First-principles data

r²SCAN run on Y2GaVO6 [P21/c] finished: formation energy = -3.1 eV/atom
r²SCAN run on cubic ScHfAu₂ [Fm3̄m] finished: formation energy = -0.6 eV/atom
r²SCAN run on hexagonal In₂Si₄O₉ [P6₃/m] finished: formation energy = -2.5 eV/atom
r2SCAN+rVV10 run on tetragonal Zn₅Ga₁₀Se₁₂S₈ [I4̄] finished: formation energy = -0.8 eV/atom
r²SCAN run on orthorhombic BaY₄Ge₅ [Cmcm] finished: formation energy = -0.9 eV/atom
r2SCAN+rVV10 run on orthorhombic Ca₅Al₂As₆ [Pbam] finished: formation energy = -1.2 eV/atom
r²SCAN run on tetragonal ScZr₃C₄ [I4/mmm] finished: formation energy = -0.8 eV/atom
r²SCAN run on Mn9Pt2B8 [I-4m2] finished: formation energy = -0.5 eV/atom
r2SCAN+rVV10 run on rhombohedral SrGe₃ [R3̄m] finished: formation energy = -0.4 eV/atom
r²SCAN run on rhombohedral V₂CN [R3̄m] finished: formation energy = -0.9 eV/atom
r²SCAN run on Ba3V6O17(O2) [P1] finished: formation energy = -2.7 eV/atom
PBEsol run on orthorhombic Al₆Zr₂₀N₁₅ [Amm2] finished: formation energy = -1.5 eV/atom
r²SCAN run on orthorhombic HfTcSi₂ [Pbam] finished: formation energy = -0.7 eV/atom
HSE06+D3 run on hexagonal Mg₄As₂Te [P6₃/mmc] finished: formation energy = -0.8 eV/atom
r2SCAN+rVV10 run on cubic gold [Pm3̄n] finished: formation energy = 0.1 eV/atom
r2SCAN+rVV10 run on KCuS [Pnma] finished: formation energy = -0.8 eV/atom
r2SCAN+U run on ScTiO3 [R-3] finished: formation energy = -3.5 eV/atom
r2SCAN+rVV10 run on orthorhombic Cs₅Th₁₀Ga₂₄ [Pmm2] finished: formation energy = -0.6 eV/atom
HSE06+D3 run on tetragonal Li₂CdSiTe₄ [I4̄] finished: formation energy = -0.6 eV/atom
r2SCAN+U run on monoclinic ZnIn₃V₄O₁₆ [P2/m] finished: formation energy = -2.1 eV/atom
r²SCAN run on trigonal Sc₂Zr₃PbB₈Bi [P3m1] finished: formation energy = -0.8 eV/atom
r2SCAN+rVV10 run on cubic KScTe₂ [Fd3̄m] finished: formation energy = -1.4 eV/atom
r2SCAN+rVV10 run on trigonal ZnSi₅P [P3̄m1] finished: formation energy = -0.1 eV/atom
r²SCAN run on L12 Ni₃Sn [Pm3̄m] finished: formation energy = -0.1 eV/atom [measured: Ni3Sn (LT, P63/mmc): formation enthalpy -93.8 kJ/mol (298 K)]